Calculated properties

compound, case, method, remark, result
"extra C atom at an interstitial site in an m-ZrO2(010) stack between TiN(001) electrodes, O-enriched by 5.5 per nm²", "distance to the outermost electrode plane 1.3 Å, interface 1, sheet density 9.2×10¹³ cm⁻²", HSE06, one site in one model, number of Bader electrons that the electrode gains from the defect 1.66; Bader charge of the C atom 2.03 e
interstitial O in an amorphous Al2O3 stack with Mo(110) electrodes on both sides and 6.2 extra O per nm², "z = 3.5 Å from the electrode's outer plane, interface 1, within a-Al2O3, 8.9×10¹³ cm⁻²", r2SCAN, one site in one model; the defect moves or rebonds away from this site, "number of Bader electrons that the electrode gains from the defect -1.00; Bader charge of the O atom -1.72 e; length of the O atom's shortest bond, to Al 1.75 Å"
N at the position of one O atom in amorphous Al2O3 between W(110) electrodes, "d = 1.4 Å from the electrode's outermost plane, interface 1, 1 Al + 3 W coordination, 8.8×10¹³ cm^-2", r2SCAN, one site in one model; unstable Bader basins, number of Bader electrons that the electrode gains from the defect -0.27; Bader charge of the N atom -1.75 e
H replacing O in the Ru(0001) / a-SiO2 / Ru(0001) stack with 1.1 O atoms per nm² in excess, "d = 1.3 Å from the electrode's outermost plane, interface 1, 1 Ru + 1 Si coordination, 10.5×10¹³ cm^-2", HSE06, one site in one model; the defect moves or rebonds away from this site; run without spin, number of Bader electrons that the electrode gains from the defect 0.35; Bader charge of the H atom -0.26 e
"extra F atom at an interstitial site in an m-HfO2(010) stack between TiN(001) electrodes, O-enriched by 7.5 per nm²", "distance to the outermost electrode plane 0.6 Å, interface 1, sheet density 9.4×10¹³ cm⁻²", LAK, one site in one model, number of Bader electrons that the electrode gains from the defect -0.92; Bader charge of the F atom -0.81 e
Y-for-Hf substitution in a metal-insulator-metal structure of monoclinic HfO2(010) with Mo(110) contacts and 5.6 nm⁻² of excess O, "interface #1, 3.0 Å from the electrode's outermost atomic layer, in the monoclinic phase of HfO2, CN = 7 (O), 9.4×10¹³/cm²", HSE06, one site in one model; includes another atom's leaving its site, number of Bader electrons that the electrode gains from the defect -0.48; Bader charge of the Y atom 2.21 e
C on O's site in a stack of amorphous Al2O3 between Ru(0001) electrodes, "1.3 Å from the electrode's outer plane at interface 1, at a site bonded to 2 Al + 1 Ru, 10.5×10¹³ per cm²", PBEsol, one site in one model; the defect moves or rebonds away from this site, number of Bader electrons that the electrode gains from the defect 0.37; Bader charge of the C atom -1.05 e
Si_Zr defect in a TiN(111)/orthorhombic Hf0.5Zr0.5O2/TiN(111) capacitor, "2.1 Å from the electrode surface plane at interface 1, coordinated by 6 O, 6.3×10¹³ cm⁻²", LAK, one site in one model; the defect moves or rebonds away from this site; includes another atom's leaving its site, number of Bader electrons that the electrode gains from the defect -0.03; Bader charge of the Si atom -0.61 e
"interstitial F atom in a stack of amorphous SiO2 between two Mo(110) electrodes, with 1.8 excess O atoms per nm²", "z = 5.7 Å from the electrode's outer plane, interface 1, within a-SiO2, 8.9×10¹³ cm⁻²", HSE06, one site in one model, "number of Bader electrons that the electrode gains from the defect -0.51; length of the F atom's shortest bond, to Si 1.58 Å; Bader charge of the F atom -0.87 e"
O interstitial in an o-phase Hf0.5Zr0.5O2 MIM capacitor (W(001) electrodes), "distance to the outermost electrode plane 1.9 Å, interface 1, sheet density 7.5×10¹³ cm⁻²", LAK, one site in one model, number of Bader electrons that the electrode gains from the defect -1.00; Bader charge of the O atom -1.38 e
interstitial H in a TiN(001)/a-Al2O3/TiN(001) stack, "distance to the outermost electrode plane 1.1 Å, interface 1, sheet density 8.6×10¹³ cm⁻²", PBEsol, one site in one model, number of Bader electrons that the electrode gains from the defect 0.34; Bader charge of the H atom 0.37 e
an O vacancy in a stack of amorphous HfO2 between W(110) electrodes with 6.2 more O per nm², "4.0 Å from the electrode's outer plane at interface 1, in the amorphous HfO2, at a site bonded to 4 Hf, 8.8×10¹³ per cm²", HSE06, one site in one model; only metastable here, "number of Bader electrons that the electrode gains from the defect 0.00; shortest distance across the vacancy, Hf-Hf 3.20 Å"
"La in place of Si in the a-SiO2 stack between TiN(001) electrodes, with an added 1.7 O/nm²", "d = 2.9 Å from the electrode's outermost plane, interface 1, 1 N + 3 O coordination, 8.6×10¹³ cm^-2", HSE06, one site in one model; the defect moves or rebonds away from this site, number of Bader electrons that the electrode gains from the defect -0.71; Bader charge of the La atom 2.19 e
interstitial O atom in a TaN(001)/amorphous SiO2/TaN(001) structure with 4.0 O/nm² added, "distance to the outermost electrode plane 2.0 Å, interface 1, sheet density 8.0×10¹³ cm⁻²", PBEsol, one site in one model, number of Bader electrons that the electrode gains from the defect -0.93; Bader charge of the O atom -1.36 e
N replacing O in the Pt(111)/m-HfO2(010)/Pt(111) MIM stack, "d = 1.3 Å from the electrode's outermost plane, interface 1, 2 Hf + 1 Pt coordination, 9.4×10¹³ cm^-2", PBEsol, one site in one model; the defect moves or rebonds away from this site, number of Bader electrons that the electrode gains from the defect -0.04; Bader charge of the N atom -0.94 e